Computed values

- aqueous Ge(OH)3-OGe(OH)3 + F⁻ reaction (Ge–O cleavage, GeO2 cluster model), no further explicit waters, etchant at 1 mol/L, associative path: ωB97M-V/C-PCM//B3LYP-D4 (remark: this method missed its lab check; the vibrations don't confirm a saddle; with so few waters the barrier may be far off) Gibbs energy of activation at 25 °C taken as the largest increase from the reactants or any preceding minimum 63.3 kJ/mol, lg(k/s⁻¹) per bond from Eyring theory at 25 °C and c(etchant) = 1 mol/L 1.7
- aqueous cleavage of the Si-O bond of Si(OH)3-OB(OH)3⁻ (a cluster model of borosilicate glass) by HF with HCl, 3 extra explicit H2O, [preassociated etchant] = 1 M, associative mechanism: ωB97M-V/SMD//B3LYP-D4 (remark: this method missed its lab check) Gibbs energy of activation at 25 °C taken as the largest increase from the reactants or any preceding minimum 40.1 kJ/mol, log10 k (Eyring, per bond, k in s⁻¹, 25 °C, 1 M preassociated etchant) 5.8
- the aqueous cleavage of the Si-N bond of Si(SiH3)(NH2)2-NHSiH3 (a cluster model of silicon-rich nitride) by HF with H3O⁺, 3 further explicit waters, etchant at 1 mol/L, its parts already together, a second alternative to the lowest path found, associative path: ωB97M-V/C-PCM//B3LYP-D4 (remark: this method missed its lab check; rough, as a constrained structure stands in for a saddle; ωB97M-V's Si-N barriers are far below those from measured etch rates) Gibbs energy of activation at 25 °C taken as the largest increase from the reactants or any preceding minimum 51.1 kJ/mol
- Si–N scission reaction between F⁻ and a water-solvated silicon nitride cluster (Si(NH2)2(OH)-NHSiH3), with 2 extra explicit water molecules and 1 M etchant, via an associative route: LC-ωPBE-D3(BJ)/SMD//B3LYP-D4 (remark: this method missed its lab check; ωB97M-V's Si-N barriers are far below those from measured etch rates) Gibbs energy of activation at 25 °C taken as the largest increase from the reactants or any preceding minimum 68.1 kJ/mol, lg(k/s⁻¹) per bond from Eyring theory at 25 °C and c(etchant) = 1 mol/L 0.9
- Si–H bond cleavage in the silicon cluster model Si(SiH3)3-H by OH⁻ in aqueous solution, with 2 extra explicit water molecules and 1 M etchant, via an associative route: ωB97M-V/C-PCM//B3LYP-D4 (remark: this method missed its lab check) Gibbs energy of activation at 25 °C taken as the largest increase from the reactants or any preceding minimum 56.6 kJ/mol, lg(k/s⁻¹) per bond from Eyring theory at 25 °C and c(etchant) = 1 mol/L 2.9
- the aqueous cleavage of the Si-C bond of Si(OH)3-C2H5 (a cluster model of a low-k film, as made or after a plasma) by acid hydrolysis with H3O⁺, 3 further explicit waters, etchant at 1 mol/L, dissociative path: LC-ωPBE-D3(BJ)/SMD//B3LYP-D4 (remark: this method missed its lab check; probably too high, as the hydronium must stay beside the bond) Gibbs energy of activation at 25 °C taken as the largest increase from the reactants or any preceding minimum 173.4 kJ/mol, lg(k/s⁻¹) per bond from Eyring theory at 25 °C and c(etchant) = 1 mol/L -17.6
- reaction in which H2O2 keeps its own O–O bond while splitting the In–O bond of In(OH)2(H2O)–OSi(OH)3 (a cluster model of indium silicate) in water, explicit solvation by 3 further H2O, 1 mol dm⁻³ etchant, mechanism in which the metal first coordinates the new ligand: r2SCAN-D4/SMD//B3LYP-D4 (remark: this method missed its lab check; a structure keeps a stray imaginary mode; the metal has fewer neighbors than in many solids, so may react far more easily than its film; the metal may hold too few waters; ωB97M-V's barriers on metals are below measured ones; forms with a further bridge, which can be much lower, were left out) Gibbs energy of activation at 25 °C taken as the largest increase from the reactants or any preceding minimum 39.5 kJ/mol, lg(k/s⁻¹) per bond from Eyring theory at 25 °C and c(etchant) = 1 mol/L 5.9
- Ge-H cleavage, GeH2(GeH3)-H cluster for Ge, water assisted by NH3, aqueous, reactants plus 3 explicit H2O, etchant conc. 1 M, direct non-adduct route: PBE0-D3(BJ)/SMD//B3LYP-D4 (remark: this method missed its lab check; ωB97M-V's barriers for Ge and SiGe are far above those from measured etch rates) Gibbs energy of activation at 25 °C taken as the largest increase from the reactants or any preceding minimum 138.4 kJ/mol, lg(k/s⁻¹) per bond from Eyring theory at 25 °C and c(etchant) = 1 mol/L -11.4
- breaking of the W-O bond in a cluster model of WO3, WO2(OH)-OWO2OH, on reaction with HF2⁻ in the aqueous phase, explicit solvation by 3 further H2O, 1 mol dm⁻³ etchant, mechanism in which the metal first coordinates the new ligand: ωB97M-V/SMD//B3LYP-D4 (remark: this method missed its lab check; the metal has fewer neighbors than in many solids, so may react far more easily than its film; the metal may hold too few waters; ωB97M-V's barriers on metals are below measured ones; forms with a further bridge, which can be much lower, were left out) Gibbs energy of activation at 25 °C taken as the largest increase from the reactants or any preceding minimum 52.7 kJ/mol, lg(k/s⁻¹) per bond from Eyring theory at 25 °C and c(etchant) = 1 mol/L 3.6
- aqueous-phase reaction SiH3-SiH3 + HF2⁻ (Si–Si cleavage, Si cluster model), 1 M etchant plus 2 more explicit water molecules, associative channel, second alternative to the lowest channel identified: LC-ωPBE-D3(BJ)/SMD//B3LYP-D4 (remark: this method missed its lab check) Gibbs energy of activation at 25 °C taken as the largest increase from the reactants or any preceding minimum 117.3 kJ/mol
- aqueous cleavage of the Ge-Ge bond of Ge(OGeH3)3-GeH3 (a cluster model of germanium under its native oxide) by HF, with 3 extra explicit water molecules and 1 M etchant, via an associative route: ωB97M-V/C-PCM//B3LYP-D4 (remark: this method missed its lab check; ωB97M-V's barriers for Ge and SiGe are far above those from measured etch rates) Gibbs energy of activation at 25 °C taken as the largest increase from the reactants or any preceding minimum 170.5 kJ/mol, lg(k/s⁻¹) per bond from Eyring theory at 25 °C and c(etchant) = 1 mol/L -17.1
- aqueous cleavage of the Si-Si bond of SiH(OSiH3)2-SiH3 (a cluster model of silicon's native oxide) by HF2⁻ with NH4⁺, 3 extra explicit H2O, [preassociated etchant] = 1 M, associative mechanism: PBE0-D3(BJ)/SMD//B3LYP-D4 (remark: this method missed its lab check; B3LYP-D4 and ωB97M-V disagree, so the saddle may be misplaced) Gibbs energy of activation at 25 °C taken as the largest increase from the reactants or any preceding minimum 78.8 kJ/mol, log10 k (Eyring, per bond, k in s⁻¹, 25 °C, 1 M preassociated etchant) -1.0
- aqueous-phase Si–Si bond scission by water (aided by H3PO4) in the SiF3-SiH3 cluster model of Si, with 3 extra explicit water molecules and 1 M etchant, via an associative route: r2SCAN-D4/SMD//B3LYP-D4 (remark: this method missed its lab check) Gibbs energy of activation at 25 °C taken as the largest increase from the reactants or any preceding minimum 105.2 kJ/mol, lg(k/s⁻¹) per bond from Eyring theory at 25 °C and c(etchant) = 1 mol/L -5.6
- silicon nitride wet-etch step in which water, aided by NH3, cleaves the Si-N bond of the model cluster Si(NH2)2(OH)-NH2 in aqueous solution, reactants plus 3 explicit H2O, etchant conc. 1 M, direct non-adduct route: r2SCAN-D4/SMD//B3LYP-D4 (remark: this method missed its lab check; ωB97M-V's Si-N barriers are far below those from measured etch rates) Gibbs energy of activation at 25 °C taken as the largest increase from the reactants or any preceding minimum 48.5 kJ/mol, lg(k/s⁻¹) per bond from Eyring theory at 25 °C and c(etchant) = 1 mol/L 4.3
- the aqueous cleavage of the Si-O bond of Si(OH)F2-OSiH3 (a cluster model of SiO2) by acid hydrolysis with H3O⁺, 4 further explicit waters, etchant at 1 mol/L, associative path: r2SCAN-D4/SMD//B3LYP-D4 (remark: this method missed its lab check; probably too high, as the hydronium must stay beside the bond) Gibbs energy of activation at 25 °C taken as the largest increase from the reactants or any preceding minimum 57.8 kJ/mol, lg(k/s⁻¹) per bond from Eyring theory at 25 °C and c(etchant) = 1 mol/L 2.7
- cleavage of the Zn–O bond in the Zn(OH)(H2O)2–OGa(OH)2(H2O) cluster (a model of In, Ga, Zn or Sn oxide, e.g. IGZO or ITO) by aqueous HF2⁻, explicit solvation by 3 further H2O, 1 mol dm⁻³ etchant, mechanism in which the metal first coordinates the new ligand: r2SCAN-D4/SMD//B3LYP-D4 (remark: this method missed its lab check; another path, with a much lower barrier, may be taken instead; rough, as its top isn't a saddle; the metal has fewer neighbors than in many solids, so may react far more easily than its film; the metal may hold too few waters; ωB97M-V's barriers on metals are below measured ones; forms with a further bridge, which can be much lower, were left out) Gibbs energy of activation at 25 °C taken as the largest increase from the reactants or any preceding minimum 21.3 kJ/mol, lg(k/s⁻¹) per bond from Eyring theory at 25 °C and c(etchant) = 1 mol/L 9.1